monoclinic Hf₃SnGe₂Si₂O₁₆ (C2)
functional: GGA-PBEsol
average bond length from Sn to its 4 closest atoms: 2.084 Å
average bond length from Hf to its 4 closest atoms: 2.115 Å

monoclinic Cd₃SSe₂ (Cm), neutral point defect V_{Cd} (site 1 of 6), 36-site supercell, all Δμ = 0 relative to the elemental phases
functional: r²SCAN+D3(BJ)
remark: doubtful: it includes the strain energy of another functional's geometry
E_f: 4.09 eV

Li2GeO3 (Cmc21), (100) surface, 14.4 Å film
functional: PBE+D3
E_vac − E_CBM: 2.58 eV

hexagonal CoPd (P6̄m2), (112̄0)-oriented surface, 7.9 Å slab
functional: GGA-PBEsol
electronic density of states near the Fermi level (within about 0.2 eV): 1.232 states/eV per atom
spin polarization P close to the Fermi level: -75.30 %
largest local spin magnetic moment μ_spin: 2.014 μ_B

GaAlO3, (100) film, about 12 Å thick (on the ordered crystal's own axes)
functional: HSE06@PBE
E_vac − E_CBM: 3.18 eV

tetragonal BaTeS₂ (P4̄2₁m), (100)-oriented surface, 7.2 Å slab
functional: MACE-MPA-0+D3(BJ) (machine-learned potential)
surface formation energy: 0.45 J/m²

rhombohedral Cu₄SnP₁₀ (R3m), point defect Se_{P} (site 1 of 4), sublattice concentration 1/20
functional: DFT-LDA
remark: doubtful: it includes the strain energy of another functional's geometry
ΔE_sub: 0.76 eV

Sb4S3Te3 (Cm), sheet, 1 layer
functional: MACE-MPA-0+D3(BJ) (machine-learned potential)
cleaving energy: 0.44 J/m²

pyrite-type osmium diselenide, neutral point defect V_{Se}, Os-rich limit, 24-atom supercell
functional: r²SCAN
E_f: 3.92 eV

cubic Rb₄VS₄ (P4̄3m), neutral point defect Sᵢ, 36-atom simulation cell
functional: GGA-PBEsol
electronic density of states near the Fermi level (within about 0.4 eV): 0.286 states/eV per atom
spin polarization P close to the Fermi level: 61.79 %
total magnetization of the cell: 1.833 μ_B
largest local spin magnetic moment μ_spin: 0.854 μ_B

tetragonal BiCuSeO (P4/nmm), (100)-oriented surface, 3.9 Å slab
functional: HSE
ionization potential (IP): 4.34 eV

W2S3Se (C2/m), Fe substituting for W (next to 4 S and 2 Se), 1 in 8
functional: PBE+D3(BJ)
ΔE_sub: 2.42 eV

orthorhombic BaSrHfPbO₆ (Pmmm)
functional: MACE-MPA-0 (machine-learned potential)
frequency of the highest optical mode at Γ in the computed cell: 707.1 cm^-1

rhombohedral ordered Mg₀.₅Zn₀.₅O (R3̄m), (101̄0)-oriented surface, 3.5 Å slab
functional: HSE06@PBE
E_vac − E_CBM: 3.70 eV

hexagonal molybdenum mononitride (P6₃/mmc), point defect P_{N}, sublattice concentration 1/16
functional: SevenNet-0 (machine-learned potential)
ΔE_sub: 0.80 eV

D022-TiGa3 (I4/mmm), (100) surface, 7.5 Å film
functional: DFT-LDA
remark: doubtful: it includes the strain energy of another functional's geometry
surface formation energy: 1.84 J/m²

MgSn2O3 (P21/m), (010) surface, 8.0 Å film
functional: GGA-PBE
surface formation energy: 0.48 J/m²

rutile TiO2 (P42/mnm), (001) surface, 4.5 Å film
functional: WC
remark: doubtful: it includes the strain energy of another functional's geometry
surface formation energy: 2.11 J/m²
experimental value: TiO2 (rutile, P42/mnm): mean surface energy = 2.2 J/m² (surface enthalpy)

tetragonal barium iron tantalate (P4/mmm), neutral point defect V_{Ba}, 30-atom simulation cell
functional: GGA-PBE
remark: not the ground state
electronic density of states near the Fermi level (within about 0.4 eV): 0.155 states/eV per atom
spin polarization P close to the Fermi level: 28.19 %
total magnetization of the cell: 12.84 μ_B
largest local spin magnetic moment μ_spin: 3.662 μ_B

rhombohedral LiGeSi (R3m), (112̄0)-oriented surface, 9.7 Å slab
functional: r²SCAN+D3(BJ)-ATM
remark: doubtful: it includes the strain energy of another functional's geometry
surface formation energy: 1.12 J/m²

orthorhombic PtNiSi₂ (Pmc2₁), (010)-oriented surface, 11.6 Å slab
functional: AM05
E_vac − EF: 4.50 eV

PtNiSi (F-43m), (110) surface, 7.8 Å film
functional: GGA-PBEsol
average nearest-neighbor distance ⟨dNN⟩: 2.341 Å
height difference between the highest and lowest nuclei in the film: 5.923 Å
minimum interatomic distance: 2.317 Å

Ni3Sn2Sb2 (C2/m), (001) surface, 5.2 Å film
functional: GGA-PBE
surface formation energy: 0.60 J/m²

rhombohedral ordered Ge₂.₅Si₀.₅N₄ (R3̄m), neutral point defect V_{N} (next to 4 Ge), 28-site supercell, all Δμ = 0 relative to the elemental phases
functional: MACE-MPA-0 (machine-learned potential)
E_f: 2.26 eV

RuAs (Pnma), (001) surface, 9.5 Å film
functional: DFT-LDA
remark: doubtful: it includes the strain energy of another functional's geometry
surface formation energy: 1.88 J/m²

rhombohedral ordered ZnGa₀.₅Al₁.₅O₄ (R3̄m), neutral point defect V_{Al}, 28-atom simulation cell
functional: GGA-PBEsol
total magnetization of the cell: 3 μ_B
largest local spin magnetic moment μ_spin: 0.427 μ_B

rhombohedral BiSbSTe₂ (R3m), freestanding sheet, 3-layer
functional: HSE06@PBE
remark: doubtful
ionization potential (IP): 4.83 eV

rhombohedral ordered SnSe₀.₅Te₀.₅ (R3̄m)
functional: HSE
remark: doubtful: the k-points may have missed a band edge, or a crossing of bands
computed energy gap between occupied and unoccupied states: 0.175 eV

ZrTiPt2Si2 (Pmn21), (100) surface, 7.7 Å film
functional: vdW-DF-C09
remark: doubtful: it includes the strain energy of another functional's geometry
surface formation energy: 2.76 J/m²

VCoCu (Imm2), (010) surface, 14.0 Å film
functional: GGA-PBEsol
density of states at the Fermi energy: 1.014 states/eV per atom

L10 NiFe (P4/mmm), (110)-oriented surface, 10.5 Å slab
functional: r²SCAN
total magnetic moment per atom: 1.78 μB/atom

monoclinic VSn₂S₃Se₃ (Cm), freestanding sheet, 1-layer
functional: PBE+D3(BJ)
electronic density of states near the Fermi level (within about 0.2 eV): 0.314 states/eV per atom
spin polarization P close to the Fermi level: 33.29 %
largest local spin magnetic moment μ_spin: 0.767 μ_B